DFT results

WP4 (space group C2/c) / DFT-r2SCAN / DOS(EF) (with SOC) 0.08 per eV per atom / atomization energy per atom with SOC 4.51 eV/atom
Y2CoB10 (space group Pbam) / DFT-r2SCAN / g(EF) 0.18 per eV per atom
Ca2ZrNbN4 (space group P2/m) / DFT-r2SCAN / mean atomic volume 12.6 Å³ per atom
In12Sn2Bi7 (space group P-6) / r²SCAN+rVV10 / g(EF) 0.45 per eV per atom